Simulation summary

Experimentally, Pd (Fm-3m) has a work function of 5 eV (polycrystal, outgassed and annealed at high temperature in high vacuum).
Task: estimate the r²SCAN+rVV10 result for dhcp palladium(0001) (thickness t = 11.3 Å).
Answer: work function 5.3 eV